tetragonal CuNiO2 (space group I4122) by hybrid DFT (HSE06) -> electronic DOS in a window of about ±0.4 eV centered on the Fermi energy 0.350 states/eV per atom, mixing energy relative to CuO and NiO in the P42/mmc structure 30.83 meV per atom
monoclinic CoSc2Si2 (space group C2/m) by DFT-LDA -> electronic DOS in a window of about ±0.4 eV centered on the Fermi energy 0.708 states/eV per atom
Ga2AlN3 (space group Cc) by DFT (r2SCAN) -> unit-cell edge length a 9.466 Å, cell parameter along the b axis 5.467 Å, c-axis length 6.017 Å
tetragonal CdCl2F2Rb2(100) slab (space group I4/mmm), 11.4 Å film by HISS -> calculated Eg (direct) 5.804 eV